{"formula": "Cu3Ni8", "sg": "C2/m, no. 12", "case": "neutral Cu antisite on the Ni site (Cu_Ni) (next to 2 Cu and 10 Ni), 33-atom cell, Ni-rich", "xc": "N12", "remark": "doubtful: it includes the strain energy of another functional's geometry", "ΔEf [eV]": -0.06}
{"formula": "AlIn2P3", "sg": "C2221, no. 20", "case": "neutral Al vacancy (V_Al), 24-atom cell, from the pure elements", "xc": "PET-OMAD-S (machine-learned potential)", "ΔEf [eV]": 4.87}
{"formula": "Hg5CdSTe5", "sg": "Cm, no. 8", "case": "neutral Hg vacancy (V_Hg) (site 4 of 5), 36-atom cell, from the pure elements", "xc": "hybrid DFT (HSE06)", "remark": "doubtful: it includes the strain energy of another functional's geometry", "ΔEf [eV]": 2.21}
{"formula": "MoTaS4", "sg": "R3m, no. 160", "case": "neutral interstitial H atom (H_i), 24-atom cell, from the pure elements", "xc": "rVV10", "ΔEf [eV]": -0.38}
{"formula": "Ti4SbN2S", "sg": "P-6m2, no. 187", "case": "neutral Sb vacancy (V_Sb), 32-atom cell, from the pure elements", "xc": "DFT (PBEsol)", "ΔEf [eV]": 1.35}
{"formula": "Al2AuZr", "sg": "P4/mmm, no. 123", "case": "neutral Al antisite on the Au site (Al_Au), 32-atom cell, from the pure elements", "xc": "hybrid DFT (HSE06)", "remark": "doubtful: it includes the strain energy of another functional's geometry", "ΔEf [eV]": -0.25}
{"formula": "Ti4CrAlN2", "sg": "P-6m2", "case": "neutral Al vacancy, 32-atom cell, from the pure elements", "xc": "mBEEF", "remark": "doubtful: it includes the strain energy of another functional's geometry", "ΔEf [eV]": 3.32}
{"formula": "Pd12AuIn3", "sg": "P4/mmm", "case": "neutral In vacancy (site 1 of 2), 32-atom cell, from the pure elements", "xc": "DFT (PBEsol)", "ΔEf [eV]": 3.57}
{"formula": "Pt5Se8Te2", "sg": "P3m1", "case": "neutral Pt vacancy (site 1 of 5), 45-atom cell, from the pure elements", "xc": "PET-MAD-S 1.6 (machine-learned potential)", "remark": "doubtful: it includes the strain energy of another functional's geometry", "ΔEf [eV]": 3.44}
{"formula": "ZnRh3La2", "sg": "R-3m, no. 166", "case": "neutral interstitial H atom (H_i), 24-atom cell, from the pure elements", "xc": "r²SCAN+rVV10+SOC", "remark": "doubtful: it includes the strain energy of another functional's geometry", "ΔEf [eV]": -0.25}
{"formula": "Ag14PdPt", "sg": "Amm2, no. 38", "case": "neutral Ag vacancy (V_Ag) (site 4 of 7), 32-atom cell, from the pure elements", "xc": "PET-MAD-S 1.6 (machine-learned potential)", "ΔEf [eV]": 0.87}
{"formula": "Zn2AgBa", "sg": "R3m, no. 160", "case": "neutral Zn vacancy (V_Zn) (site 1 of 2), 32-atom cell, from the pure elements", "xc": "DFT (PBEsol)", "ΔEf [eV]": 0.97}
{"formula": "Al6CoRh3Ru2", "sg": "I4/mmm, no. 139", "case": "neutral Ru antisite on the Al site (Ru_Al) (next to 4 Rh and 4 Ru), 24-atom cell, from the pure elements", "xc": "DFT (r2SCAN)", "remark": "doubtful", "ΔEf [eV]": 2.95}
{"formula": "CoIrZr2", "sg": "R-3m, no. 166", "case": "neutral Zr vacancy (V_Zr), 32-atom cell, from the pure elements", "xc": "SevenNet-l3i5 (machine-learned potential)", "ΔEf [eV]": 2.04}
{"formula": "Zr3RhCu2Al3", "sg": "P31m", "case": "neutral Zr vacancy, 27-atom cell, from the pure elements", "xc": "PET-OMAD-S (machine-learned potential)", "ΔEf [eV]": 3.29}
{"formula": "Al3Ga2In3P8", "sg": "Pm, no. 6", "case": "neutral P vacancy (V_P) (site 4 of 8), 32-atom cell, from the pure elements", "xc": "hybrid DFT (HSE06)", "remark": "doubtful: it includes the strain energy of another functional's geometry", "ΔEf [eV]": 2.75}